DFT results

| Crystal | Symmetry | Case | Method | Remark | Result |
|---|---|---|---|---|---|
| O2 molecule at an interstitial site in amorphous InGaZnO with an In:Ga:Zn ratio of 3:2:1 | - | averaged over sites adjacent to voids, EF at the CBM, relative to O2 gas | r2SCAN meta-GGA | a learned potential made the glass; not checked against measurements, and a related check on crystals missed; without dispersion | formation energy in charge state 0 0.76 eV; formation energy in charge state -1 0.38 eV; formation energy in charge state -2 0.20 eV |
| monoclinic Ga2O3 | - | N_O-F_O complex, charge +1, spin 1/2, on the O site with 3 Ga at a mean 1.91 Å and the O site with 3 Ga at a mean 1.87 Å, about C1 symmetry, nucleus: Ga with 1 N at 1.93 Å and 4 O at 1.94 to 2.08 Å, 1.93 Å from the atom with the most spin | r2SCAN on HSE06 geometries | the isotropic part lacks core polarization; in a test radical the isotropic part was over 25% off the all-electron value | ⁶⁹Ga isotropic hyperfine coupling -140 MHz; b(⁶⁹Ga) (axial hf term, A∥ = a + 2b) 2.39 MHz |
| amorphous mixed oxide of indium, gallium and zinc in the atomic proportions 1:2:1 | - | Ga atom (bonded to 4 O; to 5 O without the defect; 2.19 Å from the defect) at an O vacancy holding two H (charge +2; as one H on metal and a hydroxyl; the missing O was bonded to 1 In, 2 Ga and 1 Zn; nearest metals Ga at 1.7 Å, Ga at 2.2 Å, In at 2.4 Å, Zn at 2.5 Å and Zn at 3.6 Å) | r2SCAN meta-GGA | such values missed their lab check; a learned potential made the glass; the sign means little, as η is near 1 | ⁷¹Ga quadrupolar coupling constant C_Q 18.6 MHz; asymmetry parameter of the nuclear quadrupole interaction 0.99 |
| gaseous ZnMe(tBu) | - | name: (tert-butyl)(methyl)zinc | ωB97M-V//ωB97X-D3(BJ) | - | E(cation//cation) − E(cation//neutral) -0.60 eV |
| isolated system of one neutral scandium atom and one neutral tungsten atom | - | lowest electronic state found, unrestricted calculation | scalar-relativistic r2SCAN | - | ⟨S²⟩(R = 0.3 Å) 0.76; ⟨S²⟩(R = 0.35 Å) 0.76; ⟨S²⟩(R = 0.4 Å) 0.76; ⟨S²⟩(R = 0.45 Å) 0.76; ⟨S²⟩(R = 0.5 Å) 0.76; ⟨S²⟩(R = 0.6 Å) 0.75 |
| HfO2:Mg (Pca2₁, 3.12% cation-site substitution, 1.56% of O sites vacant for charge balance) | - | (001) growth plane, 0% biaxial strain, disorder represented by a single quasi-random Hf31MgO63 supercell | r2SCAN+rVV10 | - | mean Bader charge on Mg atoms 1.77 e; mean Bader charge on Hf atoms 2.73 e; mean Bader charge on O atoms -1.37 e |
| InGaZnO4 (space group R3m) doped with 3.1×10²¹ cm⁻³ Sn on 25% of the Ga sites | - | crystal with separate Ga and Zn layers, neutral dopants in a periodic supercell, undoped r2SCAN lattice parameters, without SOC | LAK on r2SCAN geometries | the same calculation in HSE06 missed its lab check | calculated carrier-induced bandgap shift at matched electron density (undoped host, uniform neutralising background) 0.034 eV; blue shift of the absorption edge of the undoped host at the same electron concentration in jellium 2.003 eV; optical effective mass m*_opt of the dopant-free host with as many extra electrons and a uniform neutralizing background 0.644 m₀; bare free-carrier plasmon energy of the impurity-free host with the same number of added electrons in jellium 2.56 eV |
| gaseous GaMe2(iPr) | - | name: isopropyldimethylgallium | r2SCAN-D4//ωB97X-D3(BJ) | this method's mean absolute error is over its lab check's limit | vertical IP 8.35 eV |
| (101) face of alpha-cristobalite SiO2 with 2.4 O-bound trimethylsilyl groups and 2.4 OH groups per square nanometre | - | F atom (in F2N; bonded to N; one of 2 alike) of reacted NF3 (split into CH3F2N (with CH3 from the slab, with no bond to the surface) and F (on Si)), coverage 0.61 × 10¹⁴ cm⁻² | r2SCAN ΔSCF on r2SCAN+rVV10 geometries | not checked against measurements; one of several forms of this termination; other products may be lower | ΔBE(F 1s) vs. F bonded to N in NF3(g) -3.23 eV; initial-state contribution to the F 1s core-level shift relative to F bonded to N in gas-phase NF3 -1.92 eV; F 1s core-level shift minus its initial-state part, relative to F bonded to N in gas-phase NF3 -1.31 eV |
| GaAs:N (F-43m, N_N = 3.4×10²⁰ cm⁻³, 1.56% of As sites) | - | periodic neutral impurities, r2SCAN lattice of the undoped host, spin-orbit coupling neglected | TASK on r2SCAN geometries | not checked against measurements | shift of the valence band maximum on doping, referenced to the host atomic cores -0.018 eV; fraction of spectral weight preserved at the valence band edge 97 %; proportion of the VBM wavefunction residing on N 0.6 % |
| Σ5 (430)/(100)[001] asymmetric tilt grain boundary in CsCl-type RhAl | - | - | r2SCAN + Landauer transport | this method missed its lab check on pure metals' clean boundaries | RA product 4.06 fΩ m²; average probability that an electron coming from the (430) grain is reflected 62.2 %; average probability that an electron coming from the (100) grain is reflected 66.5 %; Landauer G/A 0.1583 ×10¹⁵ S/m² |
| tetragonal (P42/nmc) ZrO2 with Si on 9.38% of the cation sites | - | stress-free, one quasi-random Zr29Si3O64 cell | HSE06 hybrid DFT | the same calculation in r2SCAN+rVV10 missed its lab check; the tetragonal cell is distorted, and is tetragonal only on average; the cell is held, and may deform if free | mean static dielectric constant at fixed strain 34.7; lowest principal static κ at fixed strain 19.1; intermediate principal clamped static permittivity ε^S 37.2; greatest principal value of the static relative permittivity tensor at zero strain change 47.8 |
| CHNC(CH3)NC* dissociation to CNC(CH3)NC* + H* at the (111) surface of nickel | - | - | harmonic transition-state theory on RPBE//rev-vdW-DF2 | - | log10 of the forward rate coefficient in s⁻¹ at 200 °C 13.0; log10 of the forward rate coefficient in s⁻¹ at 300 °C 13.1; log10 of the forward rate coefficient in s⁻¹ at 400 °C 13.1; log10 of the reverse rate constant in s⁻¹ at 300 °C, per site at unit coverages 4.2 |
| bare (101) surface of anatase TiO2 | - | ordered monolayer of the alcohol C4H10O (R-OH → RO* + H*, R = butyl, H* on a surface anion), molecular coverage 5.17 nm⁻², 2 per periodic cell | BEEF-vdW on rev-vdW-DF2 geometries | not checked against measurements; protons moved, so the layer isn't quite the equation's product | SAM formation energy per molecule vs the unfunctionalized surface and gas-phase precursor (negative if exothermic) -0.83 eV |
| gaseous Mo(O)H2 | - | name: dihydridooxomolybdenum | ωB97M-V//ωB97X-D3(BJ) | - | 2S+1 (ground state) 3 |
| bare (001) face of TiSi2 in the C54 structure (Strukturbericht notation) | - | full inhibitor layer of trimethoxy(propyl)silane (bound by Si(nPr)(OMe)3 → SiC5H13O2* + CH3O*), 1.57 nm² surface unit cell, packing density 1.3 molecules/nm² | r2SCAN+rVV10 | this method missed its lab check on layers' densities and losses; sensitive to the site; the slab has a lower form | mean ΔEr per molecule -2.67 eV; adsorption reaction energy of the weakest-bound molecule in the layer (negative = exothermic) -2.70 eV |
| w-AlN:B with B at 16.7% of cation sites | - | (0001) layer under equibiaxial strain of +1%, one Al40B8N48 special quasi-random cell, domain-wall-free polarity inversion through the h-BN-like layered structure | GGA-PBEsol | - | half of the polarisation reversal 2P_s along the c-axis 137.4 μC/cm² |
| gaseous AsO2⁺ | - | singlet, cation of: arsenic dioxide | ωB97M-V//ωB97X-D3(BJ) | - | singlet–triplet electronic energy gap (ET − ES) 0.58 eV |
| the gas-phase dissociative ionization e⁻ + AlH2I → AlH2⁺ + I + 2 e⁻ | - | - | CCSD(T)//ωB97X-D3(BJ) | not checked against measurements | reaction threshold energy from thermochemistry at 0 K 10.68 eV |
| gas-phase dissociative electron attachment e⁻ + 4-CF3C6H4NH2 → C6H6N⁻ (SMILES Nc1cc[c]cc1) + CF3 | - | parent molecule: 4-(trifluoromethyl)aniline | B2GP-PLYP-D3(BJ)//ωB97X-D3(BJ) | not checked against measurements | reaction threshold energy from thermochemistry at 0 K 3.84 eV |
| θ-Al2O3 | C2/m | Ga migration by the vacancy mechanism, path: the lowest for long-range travel along one line, on Al's site, paired with a vacancy of Al, charge -3 | HSE06 hybrid DFT | a rival form or path lies close; not checked against measurements | ΔVm (> 0 if the migration barrier rises under compression) -1.1 Å³; strain derivative of the migration barrier for biaxial strain in the (001) plane (tensile positive) -47 meV/%; strain coefficient of the migration energy under uniaxial tension along [100] 44 meV/% |
| antipolar orthorhombic (Pbca) Hf0.5Zr0.5O2 with La on 6.25% of the cation sites and compensating vacancies on 1.56% of the O sites | - | clamped to the polar phase's (111) plane at -2% biaxial strain, in its own lowest orientation, one quasi-random Hf15Zr15La2O63 cell | r2SCAN+rVV10 | - | mean Bader charge on La atoms 2.12 e; mean Bader charge on Hf atoms 2.72 e; mean Bader charge on Zr atoms 2.68 e; mean Bader charge on O atoms -1.35 e |
| the aqueous cleavage of the Si-C bond of Si(OH)2F-CH3 (a cluster model of a low-k organosilicate) by acid hydrolysis with H3O⁺ | - | 3 further explicit waters, etchant at 1 mol/L, associative path | ωB97M-V/SMD//B3LYP-D4 | this method missed its lab check; probably too high, as the hydronium must stay beside the bond | ΔG(separated reactants → reactant complex) at 25 °C 32.7 kJ/mol; free energy of the Si–O bond-forming transition state TS1 relative to the isolated reactants at 25 °C 66.0 kJ/mol; ΔGIM relative to the sum of the isolated reactants (adduct intermediate, T = 25 °C) 65.0 kJ/mol; G(TS2) − ΣG(isolated reactants) for Si–C breaking with 2 H transfers at 25 °C 192.9 kJ/mol; free energy of the product complex with respect to the isolated reactants at 25 °C -44.4 kJ/mol |
| reaction AlF(NH2)2(g) → Al(NH2)2(g) + F(g) | - | - | CCSD(T)//ωB97X-D3(BJ) | not checked against measurements | bond strength (BDE, 0 K) 6.92 eV |